DFT results

Within r²SCAN-D4/SMD//B3LYP-D4, the Hf-N bond-breaking reaction in wet etching of an oxidized hafnium nitride surface (modeled as the cluster Hf(OH)3-NHHf(OH)3) by aqueous H3PO4 (3 additional explicit H₂O, etchant at 1 mol L⁻¹, path starting with binding of the new group at the metal center) (remark: this method missed its lab check; the change with temperature is unreliable; rough, as its top isn't a saddle; the metal has fewer neighbors than in many solids, so may react far more easily than its film; the metal may hold too few waters; ωB97M-V's barriers on metals are below measured ones; forms with a further bridge, which can be much lower, were left out) is found to have a log10 of the Eyring rate per bond in s⁻¹ (80 °C, 1 mol/L of etchant) of 3.2 and a log10 of the Eyring rate per bond in s⁻¹ (160 °C, 1 mol/L of etchant) of 5.0.

Within ωB97M-V/C-PCM//B3LYP-D4, the Si–C bond-breaking reaction between H2O and the organosilicate low-k model compound SiF3-CH3 in the aqueous phase (1 further explicit water, in pure water, associative path) (remark: this method missed its lab check; the change with temperature is unreliable; a lower path may exist) is found to have a log10 of the Eyring rate per bond in s⁻¹ (80 °C, in pure water) of -15.8 and a log10 of the Eyring rate per bond in s⁻¹ (160 °C, in pure water) of -12.0.

the wet-etch step in which aqueous HF2⁻ and NH4⁺ together break the Si-O bond of the SiO2 model Si(OH)3-OSi(OH)3 (3 additional explicit water molecules, 1 M preassociated etchant, associative pathway) was studied in PBE0-D3(BJ)/SMD//B3LYP-D4 (remark: this method missed its lab check; the change with temperature is unreliable), where its log10 of the Eyring rate per bond in s⁻¹ (80 °C, 1 mol/L of preassociated etchant) equals 5.3.

Within ωB97M-V/C-PCM//B3LYP-D4, the aqueous cleavage of the Si-O bond of Si(CH3)3-OSiH3 (a cluster model of a low-k organosilicate) by water (helped by F⁻) (3 further explicit waters, etchant at 1 mol/L, direct path with no adduct) (remark: this method missed its lab check; the change with temperature is unreliable) is found to have a log10 of the Eyring rate per bond in s⁻¹ (80 °C, 1 mol/L of etchant) of -5.4.

Within PBE0-D3(BJ)/SMD//B3LYP-D4, the aqueous cleavage of the Ti-N bond of Ti(NH2)3-NHTi(NH2)3 (a cluster model of a nitrogen-rich nitride of Ti) by HF (3 additional explicit H₂O, etchant at 1 mol L⁻¹, path starting with binding of the new group at the metal center) (remark: this method missed its lab check; the change with temperature is unreliable; the metal has fewer neighbors than in many solids, so may react far more easily than its film; the metal may hold too few waters; ωB97M-V's barriers on metals are below measured ones; forms with a further bridge, which can be much lower, were left out) is found to have a log10 of the Eyring rate per bond in s⁻¹ (80 °C, 1 mol/L of etchant) of 6.8.

the aqueous cleavage of the Si-Si bond of SiH(OSiH3)2-SiH3 (a cluster model of silicon's native oxide) by F⁻ (1 M etchant, 3 more waters treated explicitly, associative channel) was studied in r²SCAN-D4/SMD//B3LYP-D4 (remark: this method missed its lab check; the change with temperature is unreliable; B3LYP-D4 and ωB97M-V disagree, so the saddle may be misplaced), where its log10 of the Eyring rate per bond in s⁻¹ (80 °C, 1 mol/L of etchant) equals 3.0.

Within DLPNO-CCSD(T)/CBS//B3LYP-D4 plus ωB97M-V/SMD solvation, Si–C bond cleavage by aqueous F⁻ in the low-k organosilicate cluster model SiF3-CH3 (1 M etchant, 4 more waters treated explicitly, associative channel) (remark: this method missed its lab check; the change with temperature is unreliable) is found to have a log10 of the Eyring rate per bond in s⁻¹ (80 °C, 1 mol/L of etchant) of -7.7.

Zn-O bond cleavage in Zn(OH)(H2O)2-OSn(OH)3 (a cluster model for In, Ga, Zn or Sn oxides such as IGZO or ITO) by HF2⁻ in aqueous solution (3 additional explicit H₂O, etchant at 1 mol L⁻¹, path starting with binding of the new group at the metal center) was studied in r²SCAN-D4/SMD//B3LYP-D4 (remark: this method missed its lab check; the change with temperature is unreliable; the metal has fewer neighbors than in many solids, so may react far more easily than its film; the metal may hold too few waters; ωB97M-V's barriers on metals are below measured ones; forms with a further bridge, which can be much lower, were left out), where its log10 of the Eyring rate per bond in s⁻¹ (80 °C, 1 mol/L of etchant) equals 7.6.

Within PBE0-D3(BJ)/SMD//B3LYP-D4, the aqueous cleavage of the Si-C bond of Si(CH3)3-CH3 (a cluster model of a low-k organosilicate) by acid hydrolysis with H3O⁺ (3 further explicit waters, etchant at 1 mol/L, dissociative path) (remark: this method missed its lab check; the change with temperature is unreliable; probably too high, as the hydronium must stay beside the bond) is found to have a log10 of the Eyring rate per bond in s⁻¹ (80 °C, 1 mol/L of etchant) of -10.7 and a log10 of the Eyring rate per bond in s⁻¹ (160 °C, 1 mol/L of etchant) of -7.9.

the aqueous cleavage of the Si-O bond of Si(CH3)3-OSi(OH)3 (a cluster model of a silylated oxide or low-k film) by HF with acetic acid (3 additional explicit water molecules, 1 M preassociated etchant, associative pathway) was studied in ωB97M-V/C-PCM//B3LYP-D4 (remark: this method missed its lab check; the change with temperature is unreliable), where its log10 of the Eyring rate per bond in s⁻¹ (80 °C, 1 mol/L of preassociated etchant) equals -5.5.

Within PBE0-D3(BJ)/SMD//B3LYP-D4, the reaction of liquid water with GeH(SiH3)(OH)-H (a cluster model of SiGe) that breaks the Ge-H bond (direct mechanism in pure water, no adduct, 3 extra explicit H2O) (remark: this method missed its lab check; the change with temperature is unreliable; ωB97M-V's barriers for Ge and SiGe are far above those from measured etch rates) is found to have a log10 of the Eyring rate per bond in s⁻¹ (80 °C, in pure water) of -10.4 and a log10 of the Eyring rate per bond in s⁻¹ (160 °C, in pure water) of -7.6.

the aqueous cleavage of the Si-H bond of Si(OSiH3)3-H (a cluster model of silicon's native oxide) by water (helped by ethylenediamine) (1 M etchant, 3 more waters treated explicitly, associative channel) was studied in ωB97M-V/C-PCM//B3LYP-D4 (remark: this method missed its lab check; the change with temperature is unreliable), where its log10 of the Eyring rate per bond in s⁻¹ (80 °C, 1 mol/L of etchant) equals 1.3.

Si–Si bond scission by NH2O⁻ in water for the silicon model cluster Si(OH)3–SiH3 (1 M etchant, 3 more waters treated explicitly, associative channel) was studied in r²SCAN-D4/SMD//B3LYP-D4 (remark: this method missed its lab check; the change with temperature is unreliable; B3LYP-D4 and ωB97M-V disagree, so the saddle may be misplaced), where its log10 of the Eyring rate per bond in s⁻¹ (80 °C, 1 mol/L of etchant) equals 4.9.

Si-Si bond cleavage in SiH2(SiH3)-SiH3 (a cluster model of silicon) by NH3 in aqueous solution (direct mechanism with no adduct intermediate, 3 additional explicit waters, etchant concentration 1 mol/L) was studied in DLPNO-CCSD(T)/CBS//B3LYP-D4 plus ωB97M-V/SMD solvation (remark: this method missed its lab check; the change with temperature is unreliable), where its log10 of the Eyring rate per bond in s⁻¹ (80 °C, 1 mol/L of etchant) equals -13.0.

the reaction of liquid water with Si(GeH3)2(OH)-H (a cluster model of SiGe) that breaks the Si-H bond (pure water, 3 explicit water molecules added, via the associative pathway) was studied in PBE0-D3(BJ)/SMD//B3LYP-D4 (remark: this method missed its lab check; the change with temperature is unreliable), where its log10 of the Eyring rate per bond in s⁻¹ (80 °C, in pure water) equals -2.1 and its log10 of the Eyring rate per bond in s⁻¹ (160 °C, in pure water) equals -0.9.

Si–O bond cleavage in Si(OH)3-OPO(OH)2 (phosphosilicate glass model cluster) via acidic hydrolysis with aqueous H3O⁺ (1 M etchant, 3 more waters treated explicitly, associative channel) was studied in ωB97M-V/C-PCM//B3LYP-D4 (remark: this method missed its lab check; the change with temperature is unreliable; probably too high, as the hydronium must stay beside the bond), where its log10 of the Eyring rate per bond in s⁻¹ (80 °C, 1 mol/L of etchant) equals 1.7 and its log10 of the Eyring rate per bond in s⁻¹ (160 °C, 1 mol/L of etchant) equals 1.5.

cleavage of the Si–C bond in SiF3-CH3, a molecular model of low-k organosilicate glass, by the HF2⁻ ion in water (no further explicit waters, etchant at 1 mol/L, associative path) was studied in DLPNO-CCSD(T)/CBS//B3LYP-D4 plus ωB97M-V/SMD solvation (remark: this method missed its lab check; the change with temperature is unreliable; with so few waters the separated reactants lie too high, so the etchant seems too reactive), where its log10 of the Eyring rate per bond in s⁻¹ (80 °C, 1 mol/L of etchant) equals -5.7.

the aqueous oxidation of the Si-Si bond of Si(SiH3)2(OH)-SiH3 (a cluster model of silicon) by peracetic acid with HF (stepwise oxidation mechanism, with 3 additional explicit waters, etchant as a preformed complex at 1 M) was studied in LC-ωPBE-D3(BJ)/SMD//B3LYP-D4 (remark: this method missed its lab check; the change with temperature is unreliable), where its log10 of the Eyring rate per bond in s⁻¹ (80 °C, 1 mol/L of preassociated etchant) equals -3.9.

the aqueous cleavage of the Y-O bond of Y(OH)2(H2O)-OSi(OH)3 (a cluster model of a silicate of Y) by water (3 extra explicit H2O, pure water, hydrolysis reaction) was studied in r²SCAN-D4/SMD//B3LYP-D4 (remark: this method missed its lab check; the change with temperature is unreliable; the metal has fewer neighbors than in many solids, so may react far more easily than its film; the metal may hold too few waters; ωB97M-V's barriers on metals are below measured ones; forms with a further bridge, which can be much lower, were left out), where its log10 of the Eyring rate per bond in s⁻¹ (80 °C, in pure water) equals 6.7 and its log10 of the Eyring rate per bond in s⁻¹ (160 °C, in pure water) equals 7.6.

the aqueous cleavage of the B-N bond of B(NH2)(OH)-NHB(NH2)2 (a cluster model of boron nitride) by HF2⁻ (3 further explicit waters, etchant at 1 mol/L, associative path) was studied in LC-ωPBE-D3(BJ)/SMD//B3LYP-D4 (remark: this method missed its lab check; the change with temperature is unreliable), where its log10 of the Eyring rate per bond in s⁻¹ (80 °C, 1 mol/L of etchant) equals 2.6.

Within r²SCAN-D4/SMD//B3LYP-D4, HF-mediated Si–N bond cleavage in the Si(NH2)F2-NHSiH3 cluster model of SiN_x in water (1 M etchant, 3 more waters treated explicitly, associative channel) (remark: this method missed its lab check; the change with temperature is unreliable; ωB97M-V's Si-N barriers are far below those from measured etch rates) is found to have a log10 of the Eyring rate per bond in s⁻¹ (80 °C, 1 mol/L of etchant) of 6.7.

the acid-assisted hydrolytic rupture of the Si–F bond in Si(SiH3)3–F (a cluster mimicking halogen-etched silicon) by the H3O⁺ ion in aqueous media (direct mechanism with no adduct intermediate, 3 additional explicit waters, etchant concentration 1 mol/L) was studied in ωB97M-V/C-PCM//B3LYP-D4 (remark: this method missed its lab check; the change with temperature is unreliable; a structure keeps a stray imaginary mode; rough, as its top isn't a saddle; probably too high, as the hydronium must stay beside the bond), where its log10 of the Eyring rate per bond in s⁻¹ (80 °C, 1 mol/L of etchant) equals -4.4 and its log10 of the Eyring rate per bond in s⁻¹ (160 °C, 1 mol/L of etchant) equals -2.9.

the aqueous Si(OSiH3)2F-OSiH3 + H3PO4 reaction (Si–O cleavage, SiO2 cluster model) (1 M etchant, 3 more waters treated explicitly, associative channel) was studied in r²SCAN-D4/SMD//B3LYP-D4 (remark: this method missed its lab check; the change with temperature is unreliable), where its log10 of the Eyring rate per bond in s⁻¹ (80 °C, 1 mol/L of etchant) equals 2.7 and its log10 of the Eyring rate per bond in s⁻¹ (160 °C, 1 mol/L of etchant) equals 2.5.

the aqueous cleavage of the Si-B bond of Si(OH)3-BH3⁻ (a cluster model of boron-doped silicon) by water (direct mechanism in pure water, no adduct, 3 extra explicit H2O) was studied in PBE0-D3(BJ)/SMD//B3LYP-D4 (remark: this method missed its lab check; the change with temperature is unreliable), where its log10 of the Eyring rate per bond in s⁻¹ (80 °C, in pure water) equals -7.0 and its log10 of the Eyring rate per bond in s⁻¹ (160 °C, in pure water) equals -5.0.